Computed values

- non-crystalline Ga-Zn oxide of metal composition Ga:Zn = 5:1, O atom (bonded to 2 Ga and 1 Zn at 1.83 to 1.96 Å), undefected host, quenched structure no. 2: r²SCAN (remark: such values missed their lab check; a learned potential made the glass) NQCC C_Q for ¹⁷O 5.11 MHz, EFG tensor asymmetry 0.59
- H/Si(100)-(2×1) at 1 ML coverage (one H on each dimerized Si), gain peak (mostly the umbrella of CH3 bonded to C) in the infrared difference spectrum (after less before, reacting groups only, field normal to the surface, 20 cm-1 line width) of the step Si-H* + Si(nPr)Cl3 → Si-Si(nPr)Cl2* + HCl, A_cell = 1.2 nm²: r2SCAN+rVV10 (remark: not checked against measurements; this method's intensities are noisy on Si and Ge, and weak ones by twofold or more; the product may have lower forms) infrared intensity per cell of a single line as high as the gain peak 3.9 km/mol
- amorphous InGaZnO_x (In/Ga/Zn molar ratio 2/3/1), O atom (bonded to 3 Ga; 3.21 Å from the defect) at interstitial H (charge -1; as a hydroxyl; nearest metals Ga at 2.5 Å, Ga at 2.7 Å, In at 2.8 Å, In at 3.0 Å and Ga at 3.2 Å): r²SCAN (remark: such values missed their lab check; a learned potential made the glass; it may ionize in a larger cell; metals trap two of the electrons, and in HSE06 such forms are almost never as stable as charge +1) NQCC C_Q for ¹⁷O 5.97 MHz, EFG tensor asymmetry 0.51
- bare W(110) slab, MoCl5 adsorbed on a full inhibitor layer of ethanethiol (bound by EtSH → C2H5S* + ½ H2; 6.1 per nm²), slab cell with a surface area of 1.48 nm²: optB88-vdW//r2SCAN+rVV10 (remark: not checked against measurements; the adsorbed precursor is ionized, so this holds only at about one per cell) ΔE_ads for the molecularly adsorbed state (negative = stable) -1.57 eV
- the reaction CH3CCH* → CH3CC* + H* on Si-terminated TaSi2(10-12): harmonic transition-state theory on r2SCAN+rVV10//rev-vdW-DF2 (remark: the same calculation in rev-vdW-DF2 missed its lab check on barriers; the surface itself rearranges) log10 k_f(200 °C) in s⁻¹ 3.9, log10 k_f(300 °C) in s⁻¹ 5.6, log10 k_f(400 °C) in s⁻¹ 6.8, log10 of the site-normalized backward rate constant in s⁻¹ at unit coverages, 300 °C 3.8, log10 of the reactive sticking probability at 300 °C 0.0
- Ru(0001) (clean surface), surface Ru atom (bonded to 9 Ru, and to N of the adsorbate; 0.1 Å above the adsorbate-free surface's top heavy atom; one of 2 alike) beside the adsorbed product of the step NH2* → NH* + H* (earlier: NH2 is adsorbed alone), adsorbed at an areal density of 0.99/nm²: r2SCAN ΔSCF on r2SCAN+rVV10 geometries (remark: the product may have lower forms) Ru 3d5/2 BE (vs. E_F, one-point calibration to experiment) 279.91 eV, Ru 3d5/2 relative binding energy (substrate line set to zero) -0.08 eV, initial-state term of ΔE_B(Ru 3d5/2) relative to the substrate line -0.02 eV, relaxation contribution to the Ru 3d5/2 chemical shift with respect to the substrate peak -0.06 eV
- monoclinic (P21/c) ZrO2 with uncompensated vacancies on 1.56% of the O sites, stress-free, Zr32O63 cell: r2SCAN+rVV10 β 99.1 deg, V/N_cation 34.95 Å³
- freestanding HfO₂ membrane with (010) faces and 6 cation layers, derived from the polar oIII polymorph (Pca2_1), biaxially strained by +3%, bare surfaces, polar axis [001]: r2SCAN+rVV10 (remark: not checked against measurements; it may have no barrier to the lower form; only metastable) mean bond length in cation plane 1 from each surface, averaged over both sides 2.075 Å, mean bond length in cation plane 2 from each surface, averaged over both sides 2.151 Å, mean bond length in cation plane 3 from each surface, averaged over both sides 2.154 Å
- zinc blende BN, substitutional carbon on the boron site (C_B), charge 0, spin 1/2, about C3v symmetry, nucleus: N with 1 C at 1.46 Å and 3 B at 1.56 to 1.60 Å, 1.46 Å from the atom with the most spin, mean of 3 alike: HSE06 (remark: this charge is never the stable one) PAW-sphere p spin population of the atom -0.011 electrons
- isolated Cu adatom on Ta(110) with 25% W in the top layer: r2SCAN+rVV10 (remark: the added element's arrangement is assumed) d_min(adatom–W) at the lowest-energy adsorption site 2.50 Å, adsorption height at the most stable site, measured from the clean surface's topmost atom 1.82 Å, atoms-in-molecules (AIM) charge at the lowest-energy site -0.40 e, abs(μ_spin) on the adatom (Hirshfeld, lowest site) 0.00 μ_B
- Ir (Fm-3m), B step (close-packed, with a triangular microfacet) on the (111) surface, unreconstructed, one layer high, from the vicinal (221) surface with terraces 7.8 Å wide: r2SCAN+rVV10 on rescaled PBEsol geometries (remark: such dipoles came out smaller than the few measured ones) dipole moment per step-edge period μ_step (positive for a work function decrease) 0.211 D
- amorphous In-Ga oxide (In:Ga = 3:1), O atom (bonded to 2 In and 1 Ga; 2.34 Å from the defect) at interstitial H (charge -1; as H on metal; nearest metals In at 1.8 Å, In at 2.0 Å, Ga at 2.8 Å, In at 3.0 Å and Ga at 3.7 Å): r²SCAN (remark: such values missed their lab check; a learned potential made the glass; usually not the lowest form at this charge) NQCC C_Q for ¹⁷O 3.07 MHz, EFG tensor asymmetry 0.49
- reaction cyclo[CCCHCHCH]* → CHCHCHCC* on Ni-terminated δ-Ni2Si(100) (axes b < a < c): RPBE//rev-vdW-DF2 (remark: not checked against measurements) reaction energy E_rxn, non-interacting separate adsorbates 0.89 eV
- MoO₂(CH₃)I* on Mo(321): rev-vdW-DF2 (remark: some starts fell apart, so it may be short-lived) minimum Mo(ads)-Mo(surf) bond distance 2.54 Å, smallest bond length between C of the adsorbate and Mo of the surface 2.51 Å, smallest bond length between H of the adsorbate and Mo of the surface 2.15 Å, smallest bond length between I of the adsorbate and Mo of the surface 2.83 Å, smallest bond length between O of the adsorbate and Mo of the surface 1.98 Å, r(Mo–C) within the adsorbate 2.18 Å
- the reaction Al(N(CH3)3)* → Al* + N(CH3)3* on Al/Co-terminated CoAl(110): rev-vdW-DF2 aluminum-nitrogen distance in the activated complex (bond being broken) 3.56 Å, rigid-slab imaginary frequency at the first-order saddle point, given as a positive number 52 cm^-1, net Bader charge of the adsorbate at the transition state 0.80 e, ZPE correction to the forward barrier -0.07 eV
- am-Ga₂O₃, Ga atom (neighbours O at 1.93, 1.94, 2.00 and 2.05 Å; H at 1.65 Å; nearest metal Ga at 2.96 Å; 1.65 Å from the defect) at an O vacancy holding one H (charge +1; as H on metal; the missing O was bonded to 3 Ga; nearest metals Ga at 1.7 Å, Ga at 1.8 Å, Ga at 2.4 Å, Ga at 3.0 Å and Ga at 3.1 Å): LAK ΔSCF on r2SCAN geometries (remark: not checked against measurements; a learned potential made the glass; includes a lasting rearrangement of the glass; without the cell's charged background, about 0.2 eV higher per unit of positive charge) Ga 2p chemical shift in binding energy, referenced to the average of all Ga sites in the defect-free film 0.28 eV
- gas-phase dissociative ionization e⁻ + Y(OMe) → Y + OCH3⁺ (rearranged) + 2 e⁻: B2GP-PLYP-D3(BJ)//ωB97X-D3(BJ) (remark: not checked against measurements; an atom's spin-orbit lowering may be too small) thermodynamic energy threshold E_thr at 0 K 12.44 eV
- Si₂N₂O (Cmc2₁, No. 36), complex of a hydrogen interstitial and a missing nitrogen atom (Hᵢ–V_N), charge -1, spin 1/2, about C1 symmetry, nucleus: Si with 1 O at 1.68 Å, 2 N at 1.78 to 1.80 Å and 1 Si at 2.52 Å, 2.69 Å from the atom with the most spin: DD-PBE0 on HSE06 geometries (remark: this charge is never the stable one) ∫(ρ↑ − ρ↓) dV over the atom's Voronoi cell 0.181 electrons
- Si–N bond-breaking reaction of Si(NHSiH₃)₂(OH)-NHSiH₃ (a cluster representing silicon nitride) with F⁻ and NH₄⁺ in water, 3 more waters included explicitly, 1 mol dm⁻³ etchant with its components already associated, proceeds associatively: ωB97M-V/C-PCM//B3LYP-D4 (remark: this method missed its lab check; a lower path may exist; ωB97M-V's Si-N barriers are far below those from measured etch rates) activation free energy at 25 °C (largest rise from the reactants or any earlier minimum) 90.0 kJ mol⁻¹, per-bond log10 TST rate (rate in s⁻¹) for 1 M preassociated etchant at T = 25 °C -3.0
- am-InGaZnO₄, Zn atom (bonded to 4 O; 3.76 Å from the defect) at an O vacancy (charge 0; the missing O was bonded to 1 In and 3 Zn; nearest metals Zn at 1.7 Å, Zn at 1.9 Å, In at 2.0 Å, Zn at 2.5 Å and Ga at 3.5 Å): HSE06 on r2SCAN geometries (remark: such values missed their lab check; a learned potential made the glass; it may ionize in a larger cell) ⁶⁷Zn quadrupolar coupling constant C_Q 17.3 MHz
- rock-salt MgO, (111) film clamped to the lattice of VN, space group R-3m, pseudocubic axes a ≤ b ≤ c: LDA (remark: the same calculation in r2SCAN+rVV10 missed its lab check; r2SCAN+rVV10 missed a lab check of how strain shifts anatase's soft mode) soft phonon frequency for polarization along a 456 cm^-1, soft TO mode frequency for E ∥ b 456 cm^-1, polar soft-mode frequency ω_SM along c 456 cm^-1, soft-mode share of the a-axis lattice permittivity 0.67, fraction of the b-axis ionic permittivity due to the soft mode 0.67, ratio of the soft-mode dielectric strength to the ionic permittivity along c 0.67
- bare β-Si3N4(10-10), etch step HCl(g) → Cl (on 1 Si) + H (on 1 N) (HCl splitting its H-Cl bond, starting over Si and N), 1.32 nm² cell: RPBE//r2SCAN+rVV10 (remark: not checked against measurements) pre-reaction adsorption energy (negative = favorable) -0.28 eV
- fcc Al Σ9 (221)[1-10] symmetrical tilt grain boundary with Ga impurity, 0.96 nm² per solute atom: RPBE (remark: the same calculation in r2SCAN missed its lab check) ΔE_seg for the most stable segregation site, bulk Al substitutional reference (negative = attractive) -0.15 eV
- reactant complex of the gas-phase ligand exchange CuCl + SiH3N(CH3)2 → Cu(N(CH3)2) + SiH3Cl, multiplicity = 1: PBE0-D3(BJ)//ωB97X-D3(BJ) (remark: not checked against measurements) relative enthalpy at 298 K (vs. separated reactants) -155.2 kJ mol⁻¹